DFT results

Task: estimate the RPBE//rev-vdW-DF2 result for Al(CH3)2(a) + MoF6(a) → Al(CH3)2F(a) + MoF5(a) on a Mo(111) surface (remark: this method puts whole depositions too far uphill).
Answer: reaction energy E_rxn, non-interacting separate adsorbates -2.12 eV

Q: What does PBEsol on r2SCAN+rVV10 geometries give for anatase TiO2 with 1 Ta for Ti and 1 N for O in 8 formula units (lowest arrangement found, stress-free, space group Cm, the ideal anatase cell's axes a ≤ b) (remark: not checked against measurements)?
A: The average a-axis dynamical effective charge of titanium is 6.41 e, the bb component of the Born effective charge tensor averaged over Ti sites is 6.55 e, the average Born effective charge of Ti along the c axis is 5.71 e, the average a-axis dynamical effective charge of tantalum is 6.95 e, the bb component of the Born effective charge tensor averaged over Ta sites is 8.46 e and the average Born effective charge of Ta along the c axis is 6.36 e.

Q: What does ωB97M-V/SMD//B3LYP-D4 with no outer waters give for the aqueous complexation reaction [Zr(OH)2(H2O)6]2+ + H4SiO4 = [Zr(H3SiO4)(OH)(H2O)6]2+ + H2O (ligand, in any protonation state: silicate) (remark: not checked against measurements, and ωB97M-V/SMD's mean absolute error on binding constants is 8.1 log units)?
A: The log10 equilibrium constant (25 °C) is 2.1 and the standard reaction free energy ΔG° at 25 °C is -11.9 kJ/mol.

Q: What does r2SCAN+rVV10 give for initially bare AlN(10-10), after adsorbing 3.2 HF per nm² (0.93 nm² cell)?
A: The energy of the highest occupied electronic state in the slab's upper half, with the vacuum level at zero is -6.98 eV and the LUMO level of the upper half of the slab relative to vacuum is -3.23 eV.

Task: estimate the HISS result for a Ge atom occupying a N lattice site in GaN (net spin 1 μB at charge +4 and 2 μB at charge +3, in a metastable form at charge +4) (remark: it has rearranged away from the named sites; one charge is never the lowest (negative U); the same atoms are lower as another defect; the spin is unsure; a lower electronic state was found; one vibration describes it poorly; such barriers missed their lab check, and real ones can be far lower).
Answer: height of the crossing point above the initial-state minimum in the configuration coordinate diagram, hole capture at q = +3 0.08 eV

Q: What does PBE0-D3(BJ)/SMD//B3LYP-D4 give for the aqueous cleavage of the Si-O bond of Si(OH)2-O in the ring Si(OH)2O(SiH2O)4 (a cluster model of SiO2) by water (3 further explicit waters, in pure water, associative path) (remark: this method missed its lab check)?
A: The relative Gibbs energy of the pre-reactive complex (25 °C, separated reactants as zero) is 3.5 kJ/mol, the ΔG‡(TS1) vs. separated reactants (Si–O formation, 25 °C) is 53.4 kJ/mol, the Gibbs free energy of the first intermediate (adduct) relative to the separated reactants at 25 °C is 50.7 kJ/mol, the ΔG(IM2) relative to isolated reactants (adduct, T = 25 °C) is 77.6 kJ/mol, the Gibbs free energy of the third intermediate (adduct) relative to the separated reactants at 25 °C is 73.2 kJ/mol and the Gibbs free energy of the product complex relative to the separated reactants at 25 °C is 17.4 kJ/mol.

Q: What does r2SCAN+rVV10 give for TiN(111) with 1 ML NH on the next N sites and adsorbed SF4 (coverage 1.08 per nm², intact) (remark: not checked against measurements; an idealized termination)?
A: The adsorption energy, negative when adsorption is favourable is -0.41 eV.

Q: What does scalar-relativistic MP2 give for the Al–P pair (neutral atoms, isolated) (lowest electronic state found, head-on collision, by centre-of-mass energy) (remark: not checked against measurements)?
A: The minimum internuclear distance at a collision energy of 1000 eV is 0.3912 Å and the minimum internuclear distance at a collision energy of 3000 eV is 0.2381 Å.

Q: What does HSE06 on r2SCAN geometries give for an O atom (bonded to 3 Ga at 1.81 to 2.18 Å) in amorphous Ga-Zn-O with Ga:Zn = 5:1 (defect-free, quenched sample 2) (remark: such values missed their lab check; a learned potential made the glass)?
A: The nuclear quadrupole coupling constant C_Q of ¹⁷O is -4.92 MHz.

Q: What does HSE06 ΔSCF on r2SCAN+rVV10 geometries give for a W atom (in F4W; bonded to 4 F, and to 3 O of the surface) of reacted WF6 (split into F4W (on Al and O) and 2 × F (on Al)) on bare α-Al2O3(0001) (coverage 0.73 per nm²) (remark: its lab check passed, but had no case like this; its calibration, in a metal, may not carry over; other products may be lower; less sure, as electrons probably drifted into a level that the hole pulls down; functionals disagree widely; less sure for a transition metal in a compound)?
A: The BE(W 4f7/2) relative to E_vac of the surface prior to adsorption (single-line experimental calibration) is 43.09 eV.

Task: estimate the rev-vdW-DF2 result for rock-salt ScN (Fm-3m).
Answer: nearest-neighbor N-N distance 3.175 Å, shortest nitrogen-scandium distance 2.245 Å and nearest-neighbor Sc-Sc distance 3.175 Å

Q: What does HISS give for an O vacancy with added 2 F near the interface of amorphous HfO2 on amorphous In2O3 (2.0 Å into the amorphous HfO2 from interface 1) (remark: one site in one model; a lower structure may be missing; not checked against measurements)?
A: The energy required to remove 2 F as free atoms, with E_F at the VBM of amorphous In2O3 is 4.84 eV, the binding energy of 2 F relative to free atoms (positive = bound), with the Fermi level at midgap of amorphous In2O3 is 6.55 eV and the E_b relative to 2 free F atoms (positive if bound), E_F at the CBM of a-In2O3 is 9.51 eV.